Computed values

At the r2SCAN level, InAl4N2As3 [I-4m2, No. 119] shows an atomic volume of 17.7 A^3/atom.

According to r2SCAN, ordered Cs0.5K0.5MgSb0.75As0.25 [I4mm, No. 107] has an elastic stiffness coefficient c13 of 11.67 GPa, an elastic stiffness coefficient c33 of 21.90 GPa, an elastic stiffness coefficient c44 of 6.89 GPa, a Hill-averaged Poisson ratio of 0.247, a polycrystalline P-wave velocity of 3.132 km s⁻¹ and a vt (polycrystal) of 1.816 km s⁻¹.

At the r²SCAN+D3(BJ) level, SeOH2 [Pca21] (at 6 GPa) shows a me* of 0.33 m_0.

According to rev-vdW-DF2, NF [P-1] has a GH of 2.81 GPa, a Hill Young's modulus EH of 7.33 GPa and a Hill-averaged Poisson ratio of 0.307.